| Compound | Case | Functional | Remark | Peak electron-impact TICS [Å²] |
|---|---|---|---|---|
| gaseous SiClI2 | name: chlorodiiodosilyl radical | binary-encounter-Bethe (BEB) theory on G0W0 levels//ωB97X-D3(BJ) | this method missed its lab check | 17.7 |
| gaseous Sn(SH) | name: (sulfanyl)tin | binary-encounter-Bethe (BEB) theory on Hartree-Fock orbitals with an ωB97M-V threshold | this method missed its lab check | 9.21 |
| gaseous BF3(SMe2) | name: (dimethyl sulfide)trifluoroboron | binary-encounter-Bethe (BEB) theory on G0W0 levels//ωB97X-D3(BJ) | this method missed its lab check | 14.1 |
| gaseous AlF3 | name: aluminium trifluoride | binary-encounter-Bethe (BEB) theory on G0W0 levels//ωB97X-D3(BJ) | this method missed its lab check | 5.62 |